Formula	Symmetry	System	Method	Remark	Result
N vacancy close to the SiO2/Al0.25Ga0.75N interface for the two polar orientations of Al0.25Ga0.75N	-	0.7 Å into the Al0.25Ga0.75N from interface 2, the N face, (000-1), of Al0.25Ga0.75N against SiO2, at a site bonded to 1 Al + 2 Ga + 1 Si, Fermi level at the VBM of Al0.25Ga0.75N, against N2 molecules	DFT-r2SCAN	one site in one model; the defect moves or rebonds away from this site; not checked against measurements	E_form(q = +1) 0.50 eV; E_form(q = 0) 3.49 eV; E_form(q = -1) 6.82 eV
surface reaction of adsorbed WCl6 with adsorbed H, giving adsorbed WCl5 and HCl, on Si-terminated tetragonal WSi2(112) carrying 7.2 pre-adsorbed H per nm²	-	in-plane cell area 1.24 nm²	rev-vdW-DF2	the layer rearranges into a higher form than its reference, and a lower one may exist	d_TS(W-Cl), breaking bond 3.63 Å; Cl···H distance in the TS geometry (bond making) 1.39 Å; magnitude of the TS imaginary frequency with the slab atoms held fixed 81 1/cm; Bader charge on the adsorbate in the transition state (net) -0.76 e; zero-point vibrational energy correction to the forward reaction barrier -0.07 eV
bare Si(100) in the p(2×2) buckled-dimer reconstruction	-	Mo atom (bonded to 5 Cl) of intact adsorbed MoCl5, adsorbed at an areal density of 0.85/nm²	HSE06 ΔSCF on r2SCAN+rVV10 geometries	not checked against measurements; may be in another magnetic state; at best metastable, as a reacted form is lower; less sure, as electrons probably drifted into a level that the hole pulls down; about the mean of a spin-split line; less sure for a transition metal in a compound	core-level Mo 3d5/2 binding-energy shift relative to Mo bonded to 6 C in gaseous hexacarbonylmolybdenum -0.68 eV
a-GaZnO (Ga:Zn = 1:1)	-	O atom (neighbours Ga at 1.88 Å (which has 4 O), Zn at 2.01 Å (4 O), Zn at 2.04 Å (4 O), Zn at 2.07 Å (4 O); 3.14 Å from the defect) at an O vacancy (charge +2; the missing O was bonded to 2 Ga and 1 Zn; nearest metals Ga at 3.0 Å, Zn at 3.0 Å, Ga at 3.0 Å, Ga at 3.0 Å and Ga at 3.7 Å)	DFT-r2SCAN	not checked against measurements; a learned potential made the glass; includes a lasting rearrangement of the glass; without the cell's charged background, about 0.2 eV higher per unit of positive charge; with the core hole its sign may differ	initial-state contribution to the O 1s binding energy shift from the average over O atoms in the defect-free film 0.66 eV; initial-state ΔBE(O 1s) vs. the same atom without the defect 1.17 eV
beta-Ga2O3	C2/m, monoclinic	Pd_Ga, charge 0, spin 1/2, on the Ga site with 6 O at a mean 2.00 Å, about C1 symmetry, nucleus: O with 2 Ga at 1.84 to 1.95 Å and 1 Pd at 2.02 Å, 2.02 Å from the atom with the most spin	DFT-HSE06	-	l = 1 component of the spin population in the atom's PAW sphere 0.023 electrons
amorphous In-Ga-Zn oxide (In:Ga:Zn = 2:1:3)	-	Zn atom (bonded to 4 O and 1 H; to 5 O without the defect; 1.99 Å from the defect) at an O vacancy holding two H (charge 0; as two H on metals; the missing O was bonded to 3 In and 1 Zn; nearest metals In at 2.0 Å, Zn at 2.3 Å, In at 2.5 Å, In at 2.5 Å and Zn at 2.6 Å)	DFT-r2SCAN	such values missed their lab check; a learned potential made the glass	C_Q (e²qQ/h) of ⁶⁷Zn -15.3 MHz; EFG asymmetry parameter η 0.19
F-43m ZnSe with [P_Se] = 1.4×10²¹ cm⁻³ (6.25% of Se sites)	-	neutral dopants in a periodic supercell, undoped r2SCAN lattice parameters, without SOC	HSE06 on r2SCAN geometries	this method missed its lab check	computed change in E_g on adding as many holes to the undoped host in jellium 0.000 eV; increase in the absorption threshold energy on adding the same number of holes to the undoped host in jellium 0.448 eV; optical effective mass of the undoped host with the same number of holes in a jellium background 0.691 mₑ; unscreened plasma frequency ħω_p (undoped host, same hole density, compensating jellium) 1.66 eV
amorphous mixed oxide of indium, gallium and zinc in the atomic proportions 1:2:1	-	O atom (bonded to 3 In and 1 Ga at 1.88 to 2.39 Å), defect-free quenched configuration #8	r2SCAN with semicore states	such values missed their lab check; a learned potential made the glass	NQCC C_Q for ¹⁷O -2.31 MHz
low-cristobalite SiO2(101) carrying 4.9 single (Q³) SiOH groups per 100 Å²	-	reaction O-La(C5H5)2* + H2O → O-La(C5H5)(OH)* + CpH (co-reactant's ligand exchange; following O-H* + LaCp3 → O-La(C5H5)2* + CpH; the grafted La is bonded to two O and two OH of the surface), in-plane supercell area of 1.63 nm²	r2SCAN+rVV10	-	length of the newly formed La–O bond in the product 2.24 Å
Nb at the (11-22)[1-100] symmetric tilt grain boundary of hcp Ru	-	Ru-site substitution at the site of greatest compression, GB area per solute 0.95 nm²	DFT-r2SCAN	this method missed its lab check	solute segregation energy, referenced to a substitutional site in bulk Ru (negative values favour segregation) -0.04 eV
B diffusion along the coincidence interface of Rh(111) with bcc Ta(110)	-	CSL-type match of 6:5 surface cells, in-plane rotation 19.5°, Ta strain -0.4% and -2.4%	RPBE	the same calculation in r2SCAN missed its lab check; an idealized interface	diffusion activation energy along [-101], including any defect formation 1.56 eV; diffusion activation energy along [1-21], including any defect formation 1.63 eV; activation energy difference relative to bulk diffusion, along the easiest direction -0.49 eV; activation enthalpy of s·δ·D_gb relative to volume diffusion, lowest-energy direction -0.74 eV
thermal MoSi2 ALD cycle Mo(C6H6)2/purge/SiH2I2/purge on Si-terminated hex-MoSi2(10-11)	-	doses: 10 Pa for 2 s then 100 Pa for 10 s, with 5 s purges	a mean-field microkinetic model on optB88-vdW//rev-vdW-DF2 (worse than guessing on published processes)	this model missed its lab check; the model has no sink for the precursor's carbon, so any that stays limits growth; some by-products' volatility is assumed; saturation is unsure, as dense layers rebuild the surface; no growth of MoSi2, with solid SiC favoured; that may be false, as this functional puts deposition too far uphill; the lack of growth may be false, as a ligand can't leave in the model	net per-cycle Mo growth at 200 °C 0.00 atoms/nm²; net per-cycle Si growth at 200 °C 0.00 atoms/nm²